Calculated properties

Task: estimate the r2SCAN+rVV10 result for C4H12F2Ga2N2O8P2 in P-1.
Answer: energy above hull 65 meV/atom, cohesive energy 4.55 eV/atom and density 2.80 g/cm³

Q: What does r2SCAN+U+rVV10 shifted to the HSE06 gap give for KTiVCl6 in C2/c?
A: The refractive index at long wavelengths is 1.76, the electronic permittivity is 3.11, the refractive index at 589 nm is 1.85, the birefringence at long wavelengths is 0.058, the birefringence at 589 nm is 0.162 and the onset of direct absorption at 1 per μm is 2.33 eV.

Task: estimate the r2SCAN result for La$_{2}$Ni$_{2}$ZnGa$_{3}$ in Cmmm.
Answer: absorption of a small sphere in water (400 to 700 nm) 20 μm²/μm³ and absorption of a small sphere in water (700 to 1350 nm) 6.5 μm²/μm³

Q: What does r2SCAN give for Sr$_{2}$CuIn$_{3}$ in Cm?
A: The elastic constant (C46) is 7.2 GPa.

Q: What does r2SCAN+rVV10 give for Rb2ZrS4 in Pbca?
A: The electron density of states mass is 11 m_e, the effective density of conduction states at 300 K is 9.7e+20 per cm³, the distance to the next conduction band is 0.00 eV, the hole mass is 1.6 m_e, the hole density of states mass is 4.3 m_e and the effective density of valence states at 300 K is 2.2e+20 per cm³.

Q: What does r2SCAN+rVV10 give for Pb$_{9}$O$_{4}$Br$_{10}$ in P4/n?
A: The nearest neighbours (Pb–O) is 2.27 Å, the nearest neighbours (Pb–Br) is 2.78 Å and the nearest neighbours (O–Br) is 3.43 Å.

Q: What does r2SCAN give for La6UO12 in R-3?
A: The bulk modulus is 127 GPa.

Task: estimate the r2SCAN + SOC result for CsBiSnTe$_{3}$ in P2$_{1}$/m.
Answer: valence spin splitting 0.00 meV, valence spin splitting coefficient α 0.00 eV Å, conduction spin splitting 0.00 meV and conduction spin splitting coefficient α 0.00 eV Å

Task: estimate the r2SCAN+rVV10 shifted to the HSE06 gap result for Ba2CeZnSe5 in Cmc21.
Answer: refractive index at long wavelengths 2.52, electronic permittivity 6.33, refractive index at 589 nm 2.91, birefringence at long wavelengths 0.128, birefringence at 589 nm 0.208 and onset of direct absorption at 1 per μm 1.95 eV

Task: estimate the HSE06 result for CsRb$_{2}$LaF$_{6}$ in C2/m.
Answer: calculated band gap 7.58 eV

Task: estimate the r2SCAN+U result for Li$_{7}$Co$_{5}$O$_{12}$ in P$\bar{1}$.
Answer: electron mass (along [110]) 4.9 m_e and electron mass (along [1−10]) 26 m_e

Task: estimate the r2SCAN result for Sc2Pd8Au in C2/m.
Answer: unscreened plasma energy of free electrons 4.25 eV, least unscreened plasma energy over polarisations 3.88 eV, lowest plasmon 8.62 eV, plasmonic quality −ε1/ε2 at 633 nm 0.11, sunlight absorbed by an opaque piece 40 % and daylight through a 10 nm film 22 %